Simulation summary

We ran r2SCAN+rVV10 on kermesite (antimony oxysulfide) (#2) (at 300 K) and found that its 50% quantile of the κL-weighted phonon frequency distribution is 36 cm-1 and its 90% quantile of the κL-weighted phonon frequency distribution is 266 cm-1.

When GeS3SeZr (#36) (at 300 K) is calculated with r2SCAN+rVV10, the 50% quantile of the κL-weighted phonon frequency distribution is 59 cm-1 and the 90% quantile of the κL-weighted phonon frequency distribution is 135 cm-1.

We ran r²SCAN on Ca2Pt3O8 (R-3m) (at 300 K) and found that its 50% quantile of the κL-weighted phonon frequency distribution is 66 cm-1 and its 90% quantile of the κL-weighted phonon frequency distribution is 162 cm-1.

When BaS2Sn (#14) (at 300 K) is calculated with r2SCAN+rVV10, the 50% quantile of the κL-weighted phonon frequency distribution is 38 cm-1 and the 90% quantile of the κL-weighted phonon frequency distribution is 105 cm-1.

We ran r²SCAN on BiInO4 (#13) (at 300 K) and found that its 50% quantile of the κL-weighted phonon frequency distribution is 59 cm-1 and its 90% quantile of the κL-weighted phonon frequency distribution is 181 cm-1.

When BaCa3F8 (#221) (at 300 K) is calculated with r²SCAN, the 50% quantile of the κL-weighted phonon frequency distribution is 60 cm-1 and the 90% quantile of the κL-weighted phonon frequency distribution is 194 cm-1.

We ran r²SCAN on AgBO6Si2 (#15) (at 300 K) and found that its 50% quantile of the κL-weighted phonon frequency distribution is 191 cm-1 and its 90% quantile of the κL-weighted phonon frequency distribution is 430 cm-1.

We ran r²SCAN on melilite-type Ba2Ge2O7Zn (at 600 K) and found that its 50% quantile of the κL-weighted phonon frequency distribution is 39 cm-1 and its 90% quantile of the κL-weighted phonon frequency distribution is 316 cm-1.

We ran r2SCAN+rVV10 on La2Br5 (P21/m) (at 300 K) and found that its 50% quantile of the κL-weighted phonon frequency distribution is 30 cm-1 and its 90% quantile of the κL-weighted phonon frequency distribution is 82 cm-1.

We ran r²SCAN on Cu2MgO4 (#88) (at 600 K) and found that its 50% quantile of the κL-weighted phonon frequency distribution is 78 cm-1 and its 90% quantile of the κL-weighted phonon frequency distribution is 335 cm-1.

When Ca2O8SrV2 (#148) (at 300 K) is calculated with r²SCAN, the 50% quantile of the κL-weighted phonon frequency distribution is 78 cm-1 and the 90% quantile of the κL-weighted phonon frequency distribution is 388 cm-1.

When Cu2MgSiTe4 (I-42m) (at 300 K) is calculated with r2SCAN+rVV10, the 50% quantile of the κL-weighted phonon frequency distribution is 30 cm-1 and the 90% quantile of the κL-weighted phonon frequency distribution is 72 cm-1.

When SrTm2O4 (Pnma) (at 600 K) is calculated with r²SCAN, the 50% quantile of the κL-weighted phonon frequency distribution is 62 cm-1 and the 90% quantile of the κL-weighted phonon frequency distribution is 152 cm-1.

When tau-manganese aluminum (#123) (at 300 K) is calculated with r²SCAN, the 50% quantile of the κL-weighted phonon frequency distribution is 151 cm-1 and the 90% quantile of the κL-weighted phonon frequency distribution is 266 cm-1.

We ran r²SCAN on Na6CeO5 (I4mm) (at 300 K) and found that its 50% quantile of the κL-weighted phonon frequency distribution is 60 cm-1 and its 90% quantile of the κL-weighted phonon frequency distribution is 263 cm-1.

We ran r2SCAN+U on CePO4 (P6222) (at 600 K) and found that its 50% quantile of the κL-weighted phonon frequency distribution is 54 cm-1 and its 90% quantile of the κL-weighted phonon frequency distribution is 196 cm-1.